First-principles data

| Compound | Space group | System | Method | Remark | Result |
|---|---|---|---|---|---|
| Cr2NbMoN4 | P3m1 | neutral N interstitial, 32-atom cell, from the pure elements | r2SCAN+rVV10 | doubtful: the cells may be in different spin or electronic states, so their differences needn't come from the stated change | ΔE_f 1.42 eV |
| tetragonal ordered KNaS0.5Se0.5 | P4mm, tetragonal | I(S) center, 1 in 4 | LDA | doubtful: it includes the strain energy of another functional's geometry | substitution energy 1.16 eV |
| triclinic ordered PtS0.75Se0.75Te0.5 | P1, triclinic | Sb(Te) center (site 1 of 2), 1 in 4 | r2SCAN+D3(BJ) | - | lattice constant a 3.729 Å; lattice parameter b 6.500 Å; cell parameter along the c axis 10.78 Å; ⟨d_NN⟩ (dopant site, 3-fold coordination) 2.658 Å; volumetric strain based on volume per atom -2.475 % |
| tetragonal AlFeGe | P42/mmc, tetragonal | Cu(Fe) center, 1 in 8 | r²SCAN | - | substitution energy 0.21 eV |